1. Pt-Ni compound PtNi₇ (P6̄m2, #187), in the CoNi₇ lattice: r2SCAN net magnetic moment μ 0.65 μB per atom
2. LaNiSb (P63/mmc): LDA (remark: doubtful: it includes the strain energy of another functional's geometry) E_form -0.86 eV per atom